tetragonal (P42/nmc) HfO2 with B on 6.25% of the cation sites and compensating vacancies on 1.56% of the O sites, stress-free, one quasi-random Hf30B2O63 cell / PBEsol (remark: the same calculation in r2SCAN+rVV10 missed its lab check; the tetragonal cell is distorted, and is tetragonal only on average) / energy relative to the polar Pca21 phase 15.1 meV per formula unit
monoclinic Hf0.25Zr0.75O2 (P21/c) with uncompensated O vacancies on 4.69% of O sites, zero external stress, random alloy modelled by one Zr24Hf8O61 SQS / r2SCAN+rVV10 (remark: not checked against measurements) / energy relative to the polar Pca21 phase -27.5 meV per formula unit
Ti-doped tetragonal Hf0.5Zr0.5O2 (P42/nmc) with 18.8% of the cation sites substituted, zero external stress, random alloy modelled by one Hf13Zr13Ti6O64 SQS / PBEsol (remark: the same calculation in r2SCAN+rVV10 missed its lab check; the tetragonal cell is distorted, and is tetragonal only on average) / energy relative to the polar Pca21 phase 12.2 meV per formula unit
tetragonal (P42/nmc) HfO2 with Bi on 12.5% of the cation sites and compensating vacancies on 3.12% of the O sites, stress-free, one quasi-random Hf28Bi4O62 cell / r2SCAN+rVV10 (remark: this method missed its lab check; the tetragonal cell is distorted, and is tetragonal only on average) / energy relative to the polar Pca21 phase -0.5 meV per formula unit
P21/c-phase HfO2 with 3.12% of cation sites Al, 3.12% of cation sites Sc and 1.56% of O sites vacant to compensate charge, zero external stress, random alloy modelled by one Hf30AlScO63 SQS / LDA (remark: not checked against measurements) / energy relative to the polar Pca21 phase -51.7 meV per formula unit
monoclinic (P21/c) Hf0.5Zr0.5O2 with Al on 12.5% of the cation sites, Si on 6.25% of the cation sites and compensating vacancies on 3.12% of the O sites, stress-free, one quasi-random Hf13Zr13Al4Si2O62 cell / r2SCAN+rVV10 (remark: not checked against measurements; the polar phase is strongly distorted) / energy relative to the polar Pca21 phase -80.1 meV per formula unit
Pbca-phase ZrO2:Y (Y on 6.25% of cation sites) with compensating vacancies on 1.56% and further uncompensated vacancies on 3.12% of O sites, zero external stress, random alloy modelled by one Zr30Y2O61 SQS / r2SCAN (remark: not checked against measurements) / energy relative to the polar Pca21 phase -3.0 meV per formula unit
tetragonal (P42/nmc) HfO2 with Be on 9.38% of the cation sites and compensating vacancies on 4.69% of the O sites, stress-free, one quasi-random Hf29Be3O61 cell / PBEsol (remark: the same calculation in r2SCAN+rVV10 missed its lab check; the polar phase is strongly distorted; a more distorted form of the stress-free polar phase is lower; the tetragonal cell is distorted, and is tetragonal only on average) / energy relative to the polar Pca21 phase -76.8 meV per formula unit
monoclinic (P21/c) Hf0.5Zr0.5O2 with La on 6.25% of the cation sites, Sc on 6.25% of the cation sites and compensating vacancies on 3.12% of the O sites, stress-free, one quasi-random Hf14Zr14La2Sc2O62 cell / r2SCAN (remark: not checked against measurements; the polar phase is strongly distorted) / energy relative to the polar Pca21 phase -30.2 meV per formula unit
nonpolar orthorhombic Pbcn polymorph of HfO2 at an Ce cation fraction of 12.5%, zero external stress, random alloy modelled by one Hf28Ce4O64 SQS / PBEsol (remark: not checked against measurements) / energy relative to the polar Pca21 phase 61.8 meV per formula unit
Hf0.5Zr0.5O2 with the monoclinic P21/c structure, Yb acceptors on 6.25% of the cation sublattice, O-site vacancies (1.56%) providing charge compensation, zero external stress, random alloy modelled by one Hf15Zr15Yb2O63 SQS / HSE06 on r2SCAN+rVV10 geometries (remark: not checked against measurements) / energy relative to the polar Pca21 phase -57.7 meV per formula unit
In,Ta co-doped antipolar orthorhombic Pbca HfO2 with 12.5% In and 12.5% Ta on the cation sites, zero external stress, random alloy modelled by one Hf24In4Ta4O64 SQS / LDA (remark: not checked against measurements) / energy relative to the polar Pca21 phase -17.0 meV per formula unit
ZrO2 with the monoclinic P21/c structure, Er acceptors on 6.25% of the cation sublattice, O-site vacancies (1.56%) providing charge compensation, zero external stress, random alloy modelled by one Zr30Er2O63 SQS / r2SCAN (remark: not checked against measurements) / energy relative to the polar Pca21 phase -43.5 meV per formula unit
monoclinic (P21/c) HfO2 with Fe on 12.5% of the cation sites and compensating vacancies on 3.12% of the O sites, stress-free, one quasi-random Hf28Fe4O62 cell / HSE06 on r2SCAN+rVV10 geometries (remark: not checked against measurements) / energy relative to the polar Pca21 phase -67.5 meV per formula unit
co-substituted antipolar Pbca-HfO2 with Y at a cation fraction of 3.12% and F at an anion fraction of 1.56%, zero external stress, random alloy modelled by one Hf31YO63F SQS / LDA (remark: not checked against measurements) / energy relative to the polar Pca21 phase -17.1 meV per formula unit
tetragonal (P42/nmc) Hf0.5Zr0.5O2 doped with W on 12.5% of the cation sites and charge-compensating vacancies on 6.25% of the cation sites, zero external stress, random alloy modelled by one Zr14Hf12W4O64 SQS / PBEsol (remark: the same calculation in r2SCAN+rVV10 missed its lab check; the polar phase is strongly distorted; the tetragonal cell is distorted, and is tetragonal only on average) / energy relative to the polar Pca21 phase -4.6 meV per formula unit
monoclinic (P21/c) Hf0.25Zr0.75O2 with Ce on 6.25% of the cation sites, stress-free, one quasi-random Zr23Hf7Ce2O64 cell / PBEsol (remark: not checked against measurements) / energy relative to the polar Pca21 phase -41.1 meV per formula unit
antipolar orthorhombic (Pbca) Hf0.5Zr0.5O2 with Co on 9.38% of the cation sites and compensating vacancies on 4.69% of the O sites, stress-free, one quasi-random Zr15Hf14Co3O61 cell / r2SCAN+rVV10 (remark: not checked against measurements) / energy relative to the polar Pca21 phase -11.0 meV per formula unit
non-polar orthorhombic (Pbcn) HfO2 with Sn on 3.12% of the cation sites and uncompensated vacancies on 1.56% of the O sites, stress-free, one quasi-random Hf31SnO63 cell / LDA (remark: not checked against measurements) / energy relative to the polar Pca21 phase 121.4 meV per formula unit
Hf0.5Zr0.5O2 with the monoclinic P21/c structure, Y acceptors on 18.8% of the cation sublattice, O-site vacancies (4.69%) providing charge compensation, zero external stress, random alloy modelled by one Hf13Zr13Y6O61 SQS / r2SCAN+rVV10 (remark: not checked against measurements; the polar phase is strongly distorted; a more distorted form of the stress-free polar phase is lower) / energy relative to the polar Pca21 phase -9.5 meV per formula unit
P21/c-phase HfO2 with 12.5% of cation sites Y, 6.25% of cation sites Ge and 3.12% of O sites vacant to compensate charge, zero external stress, random alloy modelled by one Hf26Y4Ge2O62 SQS / r2SCAN+rVV10 (remark: not checked against measurements) / energy relative to the polar Pca21 phase -20.3 meV per formula unit
non-polar orthorhombic (Pbcn) HfO2 with Si on 3.12% of the cation sites and uncompensated vacancies on 3.12% of the O sites, zero external stress, random alloy modelled by one Hf31SiO62 SQS / PBEsol (remark: not checked against measurements) / energy relative to the polar Pca21 phase 70.1 meV per formula unit
monoclinic HfO2 (P21/c) alloyed with Sn at 12.5% of the metal sites, zero external stress, random alloy modelled by one Hf28Sn4O64 SQS / PBEsol (remark: not checked against measurements) / energy relative to the polar Pca21 phase -49.5 meV per formula unit
Y,Nb co-doped antipolar orthorhombic Pbca HfO2 with 12.5% Y and 12.5% Nb on the cation sites, zero external stress, random alloy modelled by one Hf24Y4Nb4O64 SQS / PBEsol (remark: not checked against measurements) / energy relative to the polar Pca21 phase -12.0 meV per formula unit
monoclinic (P21/c) HfO2 with Zr on 75% of the cation sites, with the dopants filling adjacent cation planes in turn, normal to the polar phase's a axis, stress-free, Zr24Hf8O64 cell / r2SCAN (remark: not checked against measurements) / energy relative to the polar Pca21 phase -53.0 meV per formula unit
HfO2 with the monoclinic P21/c structure, In acceptors on 18.8% of the cation sublattice, O-site vacancies (4.69%) providing charge compensation, zero external stress, random alloy modelled by one Hf26In6O61 SQS / r2SCAN (remark: not checked against measurements) / energy relative to the polar Pca21 phase -52.8 meV per formula unit
nonpolar orthorhombic Pbcn polymorph of HfO2 at an Fe cation fraction of 18.8% and a compensating O-vacancy site fraction of 4.69%, zero external stress, random alloy modelled by one Hf26Fe6O61 SQS / PBEsol (remark: not checked against measurements) / energy relative to the polar Pca21 phase 35.1 meV per formula unit
Ti-doped tetragonal ZrO2 (P42/nmc) with 12.5% of the cation sites substituted, zero external stress, random alloy modelled by one Zr28Ti4O64 SQS / r2SCAN (remark: the same calculation in r2SCAN+rVV10 missed its lab check) / energy relative to the polar Pca21 phase 5.9 meV per formula unit
monoclinic (P21/c) Hf0.5Zr0.5O2 with Ce on 3.12% of the cation sites, stress-free, one quasi-random Zr16Hf15CeO64 cell / PBEsol (remark: not checked against measurements) / energy relative to the polar Pca21 phase -49.4 meV per formula unit
monoclinic (P21/c) HfO2 with In on 6.25% of the cation sites and compensating vacancies on 1.56% of the O sites, stress-free, one quasi-random Hf30In2O63 cell / PBEsol (remark: not checked against measurements) / energy relative to the polar Pca21 phase -57.0 meV per formula unit
Ge-doped tetragonal Hf0.5Zr0.5O2 (P42/nmc) with 6.25% of the cation sites substituted, zero external stress, random alloy modelled by one Hf15Zr15Ge2O64 SQS / r2SCAN+rVV10 (remark: this method missed its lab check) / energy relative to the polar Pca21 phase 2.6 meV per formula unit
vacancy-compensated Cr-doped Hf0.5Zr0.5O2 in the antipolar Pbca structure, 6.25% Cr on cation sites, 1.56% V_O on O sites, zero external stress, random alloy modelled by one Hf15Zr15Cr2O63 SQS / HSE06 on r2SCAN+rVV10 geometries (remark: not checked against measurements) / energy relative to the polar Pca21 phase -3.1 meV per formula unit